MS0 gives the Au_{Cu} defect in Cu2Ni3Y in #191 (1/12 substitution) an electronic density of states near the Fermi level (within about 0.4 eV) of 0.815 states/eV per atom.